{"formula": "HfZrTiN3", "sg": "P63mc", "xc": "optB88-vdW", "density of states N(E) averaged over approximately EF ± 0.4 eV [states/eV per atom]": 0.334}
{"formula": "KYSSe", "sg": "R3m", "xc": "PBEsol", "remark": "without LO-TO splitting", "highest phonon wavenumber at q = 0 (without LO–TO splitting) [cm^-1]": 255}
{"formula": "Ga2Y2BN5", "sg": "Imm2", "xc": "HSE06", "remark": "without LO-TO splitting", "highest phonon wavenumber at q = 0 (without LO–TO splitting) [cm^-1]": 853}
{"formula": "Zr5Si", "sg": "R32", "xc": "PET-OMat-S (machine-learned potential)", "lowest ω_opt(Γ) (< 0 if imaginary) [cm^-1]": 73.00}